First-principles data

## amorphous In-Ga oxide (In:Ga = 3:1), H atom (neighbours Ga at 1.57 Å (which has 3 O), In at 2.37 Å (6 O); nearest O at 2.61 and 2.71 Å) at interstitial H (charge -1; as H on metal; nearest metals Ga at 1.6 Å, In at 2.4 Å, In at 3.1 Å, In at 3.3 Å and Ga at 3.6 Å)
HSE06 on r²SCAN geometries results
remark: such values missed their lab check, which had only other elements; a learned potential made the glass; usually not the lowest form at this charge; includes a lasting rearrangement of the glass
²H NMR quadrupolar coupling parameter C_Q: 0.072 MHz
ηQ: 0.12

## the gas-phase ligand exchange Rh(EtCp)(cod) + Al(CH3)3 → Rh(CH3)(cod) + Al(EtCp)(CH3)2, cod: 1,5-cyclooctadiene
ωB97M-V//ωB97X-D3(BJ) results
remark: not checked against measurements
ΔHTS (298 K, singlet, step 1 of 2, vs. separated reactants): 76.9 kJ mol⁻¹

## TiN [Fm3̄m], cleavage along a (100) plane doped with Ta at Ti sites, 1 Ta per 4 primitive 2D cells (2.79 nm⁻²), neutral cell, 2.12 Å interlayer gap at the cut, mixed Ti/N termination on both sides, unseparated crystal containing Ta
r2SCAN meta-GGA results
net Bader charge of tantalum: 2.12 e
d_min(Ta-N): 2.138 angstrom
length increase ΔL perpendicular to the sheet: 0.07 angstrom

## ordered AlSb₀.₁₂₅As₀.₈₇₅ [F4̄3m], phosphorus in an interstitial position (Pᵢ), ordered alloy
r²SCAN with HSE06 band edges results
remark: a lower state may be missing; the guest may have taken a host atom's site; a charge may not be stable; an unsure finite-size correction; may be too deep
(+3/+1) defect level above the top of the valence band: 0.10 eV
(+3/+1) defect level below the bottom of the conduction band: 1.56 eV

## alpha-Al₂O₃ [R3̄c], zinc-hafnium pair (Zn_{Al}–Hf_{Al}), charge -1, spin 1/2, about C1 symmetry, nucleus: Al with 6 O at 1.81 to 2.00 Å, 3.27 Å from the atom with the most spin
DD-PBE0 on HSE06 geometries results
²⁷Al quadrupolar coupling constant: -3.89 MHz
N↑ − N↓ in the atom's Voronoi cell: 0.006 electrons

## amorphous phase of In-Ga-Zn-O with 3:1:1 cation stoichiometry, In atom (bonded to 6 O; to 5 O without the defect; 3.73 Å from the defect) at an O vacancy (charge 0; the missing O was bonded to 2 In and 2 Zn; nearest metals Zn at 1.5 Å, In at 1.9 Å, In at 2.3 Å, Zn at 2.3 Å and Zn at 3.5 Å)
r2SCAN meta-GGA results
remark: not checked against measurements; a learned potential made the glass; it may ionize in a larger cell; with the core hole its sign may differ
initial-state contribution to the In 1s binding energy shift from the average over In atoms in the defect-free film: 0.04 eV
initial-state In 1s core-level shift (CLS) from the same atom's binding energy in the pristine structure: 0.07 eV

## single hydrogen atom at an oxygen vacancy site in amorphous In-Al-Zn oxide, cation ratio In:Al:Zn = 3:1:2, site average, EF at the conduction-band edge, referenced to ½O₂ and ½H₂
HSE06 (relaxed in HSE06) results
remark: a learned potential made the glass; not checked against measurements; some of its traps are shallow in r2SCAN, and may ionise in a larger cell; at some sites another trap is over 1 eV lower
E_f (q = -1): 4.37 eV

## amorphous ternary oxide containing gallium and zinc in a mole ratio of 1 to 5, pristine, quenched model 7
HSE06 ΔSCF on r²SCAN geometries results
remark: such values missed their lab check; a learned potential made the glass
Δ(ΔBE) vs. crystalline β-Ga₂O₃ (mean O 1s BE minus mean Ga 2p BE): -0.35 eV
change in the mean O 1s − Zn 2p binding energy difference relative to crystalline ZnO: -0.37 eV

## amorphous ternary oxide containing indium and zinc in a mole ratio of 1 to 3, O atom (bonded to 1 In and 3 Zn at 1.96 to 2.14 Å), pristine, quenched model 6
r2SCAN meta-GGA results
remark: such values missed their lab check; a learned potential made the glass
¹⁷O C_Q: -2.93 MHz
ηQ: 0.32

## aminated monoclinic HfO₂(001) with surface densities of 3.8 bridging NH₂/nm² and 3.8 bridging OH/nm², band of the wag of NH2 bonded to two Hf (mixed with the Mo-O stretch of O bonded to Hf and Mo; one mode per cell) at the reacting site after the step N-H* + MoO2Cl2 → N-MoO2Cl* + HCl, computational cell 1.1 nm² in area
r²SCAN+rVV10 results
remark: the product may have lower forms
assigned motion's contribution to the vibrational band: 42 %

## Al(CH₃)₂Cl + HN(CH₃)₂ → Al(N(CH₃)₂)(CH₃)Cl + CH₄ (protonolysis, gas phase)
r²SCAN-D4//ωB97X-D3(BJ) results
enthalpy change of the reaction at 298 K: -97.7 kJ mol⁻¹

## Hf₀.₅Zr₀.₅O₂ (polar orthorhombic, No. 29) doped with Y on 12.5% of cation sites and F on 6.25% of anion sites, all stresses relaxed to zero, one SQS model Hf₁₄Zr₁₄Y₄O₆₀F₄, homogeneous (not domain-wall) switching with polar and spacer layers swapped
r²SCAN+rVV10 results
remark: not checked against measurements
polarization switching barrier: 75.8 meV per formula unit
relative energy of the reversed state (initial state = 0, dopants not redistributed): 61.3 meV per formula unit
half the switched polarization along c: 47.6 μC cm⁻²